At the HSE06 hybrid DFT level, an N vacancy near the interface of Si3N4 on GaN(1-100) (3.5 Å into the amorphous Si3N4 from interface 2, at a site bonded to 3 Si) (remark: one site in one model; one charge is only metastable; this method missed its lab check; includes rebonding) shows a vertical level above valence band of GaN (charge 0 to +1) of 1.70 eV, a relaxation energy after the vertical transition (charge 0 to +1) of 1.88 eV and a mass-weighted displacement ΔQ between the charge states (+1/0) of 10.6 amu^½ Å.
According to HSE06 hybrid DFT, V_Ga close to the coherent Al₀.₅Ga₀.₅N/GaN(0001) heterointerface, Al₀.₅Ga₀.₅N strained to GaN (1.6 Å into the GaN from interface 2, the N face, (000-1), of GaN against Al0.5Ga0.5N, at a site bonded to 4 N) (remark: one site in one model; a metastable level; the defect moves or rebonds away from this site; not converged with the cell's size; this method missed its lab check; includes rebonding) has a vertical level above valence band of GaN (charge +3 to +2) of 2.09 eV, a relaxation energy after the vertical transition (charge +3 to +2) of 1.06 eV, a vertical level above valence band of GaN (charge +2 to +3) of -0.06 eV, a relaxation energy after the vertical transition (charge +2 to +3) of 1.09 eV and a mass-weighted displacement ΔQ between the charge states (+3/+2) of 4.3 amu^½ Å.
At the HSE06 hybrid DFT level, V_Ga near the interface of HfO₂ with the (0001) face of GaN (3.5 Å into the GaN from interface 1, the Ga face, (0001), of GaN against HfO2, at a site bonded to 4 N) (remark: one site in one model; this method missed its lab check) shows a vertical level above valence band of GaN (charge -2 to -3) of 2.71 eV, a relaxation energy after the vertical transition (charge -2 to -3) of 0.71 eV, a vertical level above valence band of GaN (charge -3 to -2) of 1.41 eV, a relaxation energy after the vertical transition (charge -3 to -2) of 0.59 eV and a mass-weighted displacement ΔQ between the charge states (-2/-3) of 2.0 amu^½ Å.